Computed values

When monoclinic Ga3Al2AsSb4 [Cm, No. 8] is calculated with PBEsol, the unit-cell edge length a is 14.16 Å, the lattice parameter b is 4.282 Å, the lattice parameter c is 10.45 Å, the theoretical density is 4.970 g/cm3, the mean nearest-neighbour (NN) spacing is 2.579 Å and the conventional unit cell angle β is 119.6 °.
When monoclinic SnGeSi3 [Cm, No. 8] is calculated with PBEsol, the unit-cell edge length a is 13.33 Å, the lattice parameter b is 4.024 Å and the lattice parameter c is 9.865 Å.
We ran PBEsol on LiNbS3 [R-3] and found that its unit-cell edge length a is 6.146 Å and its lattice parameter c is 17.32 Å.
When corundum-type In2O3 is calculated with PBEsol, the unit-cell edge length a is 5.512 Å, the lattice parameter c is 14.54 Å, the theoretical density is 7.231 g/cm3, the mean nearest-neighbour (NN) spacing is 2.131 Å and the smallest interatomic separation is 2.131 Å. In experiments on In2O3 (R-3c), a = 5.49, c = 14.52 Å (corundum type) and the density is 7.31 g/cm³ (rhombohedral).